{"formula": "Si", "case": "substitutional Zn next to Li at an interstitial site (Zn(Si)–Li(i)), charge 0, nearly C3v symmetry", "xc": "DFT (r2SCAN)", "Li-Zn bond distance at the defect in the 64-site cell with one k-point [Å]": 2.372, "net integrated spin magnetization [μ_B]": 1}